{"compound": "WNi4", "space_group": "I4/m", "method": "GGA-PBE", "mean density of states in a window of roughly ±0.2 eV centred on EF [states/eV per atom]": 0.945}
{"compound": "HfZrCN (11-20)", "space_group": "R3m", "system": "9.8 Å thick", "method": "GGA-PBEsol", "mean density of states in a window of roughly ±0.2 eV centred on EF [states/eV per atom]": 0.381}
{"compound": "PdPtSTe", "space_group": "R3m", "system": "isolated sheet, 4L", "method": "r²SCAN", "mean density of states in a window of roughly ±0.2 eV centred on EF [states/eV per atom]": 0.525}
{"compound": "C54 TiGe2", "space_group": "Fddd", "system": "(001) surface, 6.6 Å film", "method": "revPBE", "mean density of states in a window of roughly ±0.2 eV centred on EF [states/eV per atom]": 1.036}
{"compound": "Ni3Sn4", "space_group": "C2/m", "system": "(001) surface, 5.0 Å film", "method": "GGA-PBEsol", "mean density of states in a window of roughly ±0.2 eV centred on EF [states/eV per atom]": 0.714}
{"compound": "MnSb", "system": "thin (10-10)-oriented layer, t ≈ 10 Å, outermost Sb atoms replaced with Bi", "method": "r²SCAN", "mean density of states in a window of roughly ±0.2 eV centred on EF [states/eV per atom]": 0.410, "degree of spin polarisation around EF [%]": -11.62, "largest single-site spin moment (m_max) [μ_B]": 3.753}
{"compound": "NbWMo", "space_group": "Fmm2", "method": "GGA-PBE", "mean density of states in a window of roughly ±0.2 eV centred on EF [states/eV per atom]": 0.488, "average vF [10⁵ m/s]": 7.876}
{"compound": "CrB-type CaSi (001)", "space_group": "Cmcm", "system": "9.7 Å thick", "method": "revPBE+D3(BJ)", "remark": "doubtful", "mean density of states in a window of roughly ±0.2 eV centred on EF [states/eV per atom]": 0.240}